DFT results

| formula | space group | functional | result |
|---|---|---|---|
| (001) NiPrAs₂ surface | No. 11 | learned potential, on a structure that it relaxed and DFT didn't | E_ads(C) (MLIP relaxation and energy) 2.69 eV; ΔE_ads of CH₃ (ML potential for both geometry optimisation and energy) 0.47 eV; difference in adsorption energies (C minus CH₃) from geometry optimisation with a machine-learned force field 2.22 eV |
| (001) MnThGe surface | No. 129 | PET-MAD, on a structure that it relaxed and DFT didn't | E_ads(C) (MLIP relaxation and energy) 2.91 eV |
| (210) ZnIrZr surface | No. 62 | PET-MAD, on a structure that it relaxed and DFT didn't | E_ads(C) (MLIP relaxation and energy) 2.22 eV |
| (311) AlNi₇Sb₂ surface | No. 12 | learned potential, on a structure that it relaxed and DFT didn't | E_ads(C) (MLIP relaxation and energy) 1.86 eV; E_ads(O) (MLIP relaxation and energy) -0.37 eV; adsorption energy of C relative to that of O from a machine-learned potential (structures relaxed with the same potential) 2.23 eV |
| (010) Ni₄SmGe surface | No. 65 | PET-MAD, on a structure that it relaxed and DFT didn't | E_ads(C) (MLIP relaxation and energy) 0.81 eV; E_ads(O) (MLIP relaxation and energy) -1.37 eV; adsorption energy of C relative to that of O from a machine-learned potential (structures relaxed with the same potential) 2.18 eV |
| (111) NiTiSb surface | No. 216 | PET-MAD, on a structure that it relaxed and DFT didn't | E_ads(C) (MLIP relaxation and energy) 2.28 eV; ΔE_ads of CO (ML potential for both geometry optimisation and energy) -2.41 eV; difference in adsorption energies (C minus CO) from geometry optimisation with a machine-learned force field 4.69 eV |
| (011) orthorhombic CoP surface | - | learned potential, on a structure that it relaxed and DFT didn't | E_ads(C) (MLIP relaxation and energy) 3.26 eV; ΔE_ads of CH₃ (ML potential for both geometry optimisation and energy) 0.04 eV; difference in adsorption energies (C minus CH₃) from geometry optimisation with a machine-learned force field 3.22 eV |
| (101̄1) ZnCuNi₃Tb surface | No. 160 | PET-MAD, on a structure that it relaxed and DFT didn't | E_ads(C) (MLIP relaxation and energy) 2.01 eV; E_ads(O) (MLIP relaxation and energy) -1.24 eV; adsorption energy of C relative to that of O from a machine-learned potential (structures relaxed with the same potential) 3.25 eV |
| (110) Ir₂GeSi surface | No. 26 | learned potential, on a structure that it relaxed and DFT didn't | E_ads(C) (MLIP relaxation and energy) 3.23 eV; ΔE_ads of CH₃ (ML potential for both geometry optimisation and energy) -0.10 eV; difference in adsorption energies (C minus CH₃) from geometry optimisation with a machine-learned force field 3.33 eV |
| (0001) CuNiSi surface | No. 194 | PET-MAD, on a structure that it relaxed and DFT didn't | E_ads(C) (MLIP relaxation and energy) 3.16 eV; E_ads(O) (MLIP relaxation and energy) -0.13 eV; adsorption energy of C relative to that of O from a machine-learned potential (structures relaxed with the same potential) 3.29 eV |
| (0001) FeWP₂ surface | No. 194 | learned potential, on a structure that it relaxed and DFT didn't | E_ads(C) (MLIP relaxation and energy) 2.03 eV; E_ads(O) (MLIP relaxation and energy) -0.74 eV; adsorption energy of C relative to that of O from a machine-learned potential (structures relaxed with the same potential) 2.77 eV |